Computed values

Within HSE06 on r²SCAN geometries, a Zn atom (neighbours O at 1.95, 2.07, 2.09 and 2.11 Å; nearest metal Zn at 2.75 Å; 2.35 Å from the defect) at an O vacancy (charge +1; the missing O was bonded to 2 In, 1 Ga and 1 Zn; nearest metals In at 1.9 Å, Zn at 2.3 Å, In at 2.8 Å, Ga at 3.3 Å and Ga at 3.4 Å) in a-InGaZnO4 obtained at a quenching rate of 270 K ps⁻¹ (remark: not checked against measurements; a learned potential made the glass; it may ionize in a larger cell; the isotropic part lacks core polarization; this form is never the stable one in HSE06) is found to have an isotropic part of the ⁶⁷Zn hyperfine interaction of 44.5 MHz, a smallest-magnitude principal value of the ⁶⁷Zn hyperfine tensor of 41.8 MHz, an intermediate-magnitude ⁶⁷Zn A-tensor principal component of 42.6 MHz and a ⁶⁷Zn HFC tensor principal value of greatest magnitude of 49.1 MHz.

Within HSE06 on r²SCAN geometries, a Zn atom (neighbours O at 1.92, 1.96, 1.97 and 1.98 Å; nearest metal Ga at 2.87 Å; 4.61 Å from the defect) at an O vacancy (charge +1; the missing O was bonded to 3 Ga; nearest metals Ga at 1.6 Å, Ga at 1.9 Å, Ga at 2.1 Å, Zn at 3.2 Å and Ga at 3.2 Å) in non-crystalline Ga-Zn oxide of metal composition Ga:Zn = 2:1 (remark: not checked against measurements; a learned potential made the glass; the isotropic part lacks core polarization; this form is never the stable one in HSE06) is found to have an isotropic part of the ⁶⁷Zn hyperfine interaction of 9.3 MHz, a smallest-magnitude principal value of the ⁶⁷Zn hyperfine tensor of 8.0 MHz, an intermediate-magnitude ⁶⁷Zn A-tensor principal component of 8.4 MHz and a ⁶⁷Zn HFC tensor principal value of greatest magnitude of 11.4 MHz.